First-principles data

Within r2SCAN+SOC, the (311) surface plane of Pt in Fm-3m, #225 (3.5 Å thick) is found to have a density of states within about 0.2 eV of the Fermi level of 1.580 states/eV per atom.
Within HSE06, a slab cut parallel to the (010) plane of manganese palladium telluride (MnPdTe4) (thickness ≈ 8 Å, indexed as {11-20} in the underlying hexagonal cell, Fe substituted for the outermost Mn) is found to have a density of states within about 0.2 eV of the Fermi level of 0.301 states/eV per atom, a spin polarisation near the Fermi level of 46.58 % and a largest spin moment on one atom of 3.799 μB.
The (100) surface plane of titanium gallium carbide (Ti3GaC) in P4/mbm, #127 (5.8 Å thick) was studied in r2SCAN, where its density of states within about 0.2 eV of the Fermi level equals 0.946 states/eV per atom.
Within HSE06, the (100) surface of ThZn4 in I4/mmm (4.2 Å film) (remark: doubtful) is found to have a density of states within about 0.2 eV of the Fermi level of 0.594 states/eV per atom.
The (11-20) surface of Ti2PdN in R-3m (4.4 Å film) was studied in r2SCAN+D3(BJ), where its density of states within about 0.2 eV of the Fermi level equals 0.746 states/eV per atom.
Within PBEsol, the (110) surface plane of La-Y-Ag compound LaY3Ag2 in P4/mmm, #123 (10.1 Å thick) is found to have a density of states within about 0.2 eV of the Fermi level of 1.089 states/eV per atom.
Within MS-PBEl, the (100) surface plane of CrB-type LaGa in Cmcm, #63 (4.5 Å thick) is found to have a density of states within about 0.2 eV of the Fermi level of 1.143 states/eV per atom.
Within HSE06, yttrium cobalt germanide (YCo2Ge2) in I4/mmm, #139 is found to have a density of states within about 0.2 eV of the Fermi level of 0.235 states/eV per atom.
the Ag-In compound Ag3In in P6_3/mmc, #194 was studied in r2SCAN+D3(BJ)+SOC, where its density of states within about 0.2 eV of the Fermi level equals 0.285 states/eV per atom.
A slab cut parallel to the (100) plane of Ir-Co-Ni compound Ir2CoNi (≈7 Å thick, Co → Pt substitution at the outermost Co sites) was studied in HSE06, where its density of states within about 0.2 eV of the Fermi level equals 0.495 states/eV per atom, its spin polarisation near the Fermi level equals 3.31 % and its largest spin moment on one atom equals 2.210 μB.
Within optPBE-vdW, scandium bismuth selenide (Sc5Bi4Se) in I4/mmm, #139 is found to have a density of states within about 0.2 eV of the Fermi level of 0.320 states/eV per atom.
A slab cut parallel to the (101) plane of Rh-Zn compound Rh5Zn (t_film ≈ 10 Å, surface ∥ parent {331}_cubic, outermost Rh → Pt) was studied in SOGGA, where its density of states within about 0.2 eV of the Fermi level equals 1.248 states/eV per atom.
The (11-20) surface plane of Ta-Mo compound Ta7Mo in R-3m, #166 (11.5 Å thick) was studied in SOGGA, where its density of states within about 0.2 eV of the Fermi level equals 1.174 states/eV per atom.
The (010) surface plane of barium platinum arsenide (Ba2PtAs2) in C2/m, #12 (6.4 Å thick) was studied in WC, where its density of states within about 0.2 eV of the Fermi level equals 0.392 states/eV per atom.
Within r2SCAN, the (0001) surface plane of Mg-Ir-Rh compound Mg6Ir2Rh in P-3m1, #164 (8.4 Å thick) is found to have a density of states within about 0.2 eV of the Fermi level of 0.394 states/eV per atom.
the Zr-Ag-In compound Zr2AgIn in P4/mmm, #123 was studied in HISS, where its density of states within about 0.2 eV of the Fermi level equals 0.727 states/eV per atom and its mean Fermi velocity equals 3.798 10⁵ m/s.